formula	system	functional	remark	Sm doping energy relative to bixbyite Sm2O3 as reactant and monoclinic ZrO2 as product [eV per Sm]
a free-standing (001) film of 6 cation layers cut from polar orthorhombic (Pca21) ZrO2	polar axis c, 1×2 cell, with 2 × (OH⁻ added on the positive face and H⁺ added on the negative face), doped with 2 Sm for Zr and 1 O vacancy per 53 Å² cell, dopants in the outermost cation layer at the polarization's positive face	one-shot HSE06 on r²SCAN+rVV10 orbitals and geometries	not checked against measurements; includes a lasting rearrangement of the host	-0.406